Calculated properties

## orthorhombic PbZrO3, N interstitial
r²SCAN with HSE06 band edges results
remark: a lower state may be missing; such peaks were too low in GaN
peak photon energy emitted if electron capture by the 0 charge state is radiative: 0.98 eV

## rhombohedral YOF [R-3m], interstitial Au
r²SCAN with HSE06 band edges results
remark: a lower state may be missing; the guest may have taken a host atom's site; such peaks were too low in GaN
peak emission energy Eem for hole capture at charge -1 (if radiative): 1.90 eV

## ordered In0.25Al0.75As [P-43m], In-site Zr, an ordered alloy
r²SCAN with HSE06 band edges + a polaron self-interaction correction results
remark: such peaks were too low in GaN; this method missed its lab check on levels
peak emission energy Eem for hole capture at charge 0 (if radiative): 1.30 eV

## 2H-MoTe2, Cr interstitial
r²SCAN+rVV10 with HSE06 band edges results
remark: a lower state may be missing; such peaks were too low in GaN
peak emission energy Eem for hole capture at charge 0 (if radiative): 0.75 eV